According to r2SCAN meta-GGA, Ho3MgBi5 (space group P63/mcm) has a shear modulus of 9 GPa and a Young's modulus of 25 GPa.